Compound & Symmetry & System & Theory & Calculated band-gap energy [eV] & experiment \\
\hline
Zn5S2Se2Te & R3m & - & DFT (PBE) & 0.22 & - \\
CdSe & Fm3̄m & (0 0 1) slab, 11.3-Å-thick slab & AM05 & 0.00 & bulk CdSe (phase not stated): band gap 1.7 eV (bulk macrocrystals) \\